First-principles data

At the vdW-DF-C09 level, Zn2Au2LuMg in P-3m1, #164 shows a theoretical bandgap energy of 0.00 eV.
According to HSEsol, AgMgBa in P4/nmm, #129 has a theoretical bandgap energy of 0.00 eV.
At the HISS level, InPdMg5 in P4/mmm, #123 shows a theoretical bandgap energy of 0.00 eV.
According to vdW-DF-cx, SnIrSe4 in C2/m, #12 ((100) biaxial strain, ε = -1.6%) has a theoretical bandgap energy of 0.00 eV.
At the HSE level, NaK2RbBr4 in P2/m, #10 (+3% biaxial strain in (001), no Poisson relaxation) shows a theoretical bandgap energy of 5.14 eV.
At the PBEsol+U level, HfZnCu2S4 in I-42m, #121 ((001) biaxial strain, ε = +0.8%) shows a theoretical bandgap energy of 1.54 eV.
According to HSE, tetragonal scheelite BiVO4 in I41/a (+1% uniaxial strain along [001]) has a theoretical bandgap energy of 3.32 eV.
According to HSE, Co4P4SeS3 in R3 (+2.4% biaxial strain in the (10-10) plane, other dimensions held) has a theoretical bandgap energy of 1.82 eV.
According to rVV10, Mo2S2SeTe in Cm (+2% biaxial strain in the (100) plane) has a theoretical bandgap energy of 0.41 eV.
At the DFT-LDA level, AlInCu2Se4 in I-4, #82 ((001) biaxial strain, ε = +0.75%) shows a theoretical bandgap energy of 0.30 eV.
At the HSE level, SnHgSeTe in P-6m2 shows a theoretical bandgap energy of 0.00 eV.
When MoAs2 (C2/m) is measured, the band gap is 0 eV (a metal, no gap). At the vdW-DF-C09 level, MoAs2 in C2/m (started as C2) shows a theoretical bandgap energy of 0.00 eV.
At the HSE level, MnCuGdGe2 in I-4m2, #119 shows a theoretical bandgap energy of 0.00 eV.
According to HSE, TiHfBS in P63mc, #186 has a theoretical bandgap energy of 0.00 eV.
According to OFR2, Sn2Ni3Cu3 in Fmmm, #69 has a theoretical bandgap energy of 0.00 eV.
At the LDA (VWN) level, TaPbO3 in Pm-3m, #221 shows a theoretical bandgap energy of 0.00 eV.
According to r²SCAN, SnPb7S8 in P4/mmm, #123 (remark: doubtful: the gap is so narrow that the bands may be crossed or inverted) has a theoretical bandgap energy of 0.14 eV.
At the GGA-PBEsol level, SnLi2GeSe3S in Cm, #8 shows a theoretical bandgap energy of 1.44 eV.
According to optB88-vdW, Hg3Mg3S4Se2 in P4mm, #99 has a theoretical bandgap energy of 0.00 eV.
At the HSE level, orthorhombic BeSiN2 in Pna21 (at 10 GPa) shows a theoretical bandgap energy of 6.48 eV.
According to HSE, TaZrV2N4 in Pmm2 has a theoretical bandgap energy of 0.00 eV.
According to HSE, NaAlSe2 in P-3m1 has a theoretical bandgap energy of 2.73 eV.
According to WC, Zr3Sc2N4 in P-3m1, #164 has a theoretical bandgap energy of 0.00 eV.
At the HSE level, Zn3Cd2BeTe6 in P3m1, #156 shows a theoretical bandgap energy of 1.80 eV.
According to TASK, AlGa3As2Sb2 in Cmm2, #35 has a theoretical bandgap energy of 0.88 eV.
At the HSE level, MoHf2N in Immm, #71 shows a theoretical bandgap energy of 0.00 eV.
According to HISS, InCuZr in P63/mmc, #194 has a theoretical bandgap energy of 0.00 eV.
According to HSE, Al2InSc2N5 in C2/m, #12 has a theoretical bandgap energy of 3.00 eV.
At the DD-r²SCANH level, CO2 in C2, #5 ((001) biaxial strain, ε = -2%) shows a theoretical bandgap energy of 12.53 eV.
According to WC, Al3PAsSb in C2221, #20 (4.5 GPa) has a theoretical bandgap energy of 1.06 eV.
At the HISS+SOC level, BiLi2NaBr6 in R-3, #148 ((0001) biaxial strain, ε = +0.75%) shows a theoretical bandgap energy of 3.52 eV.
At the DD-r²SCANH level, TaLa2KS4O2 in P-1, #2 shows a theoretical bandgap energy of 2.88 eV.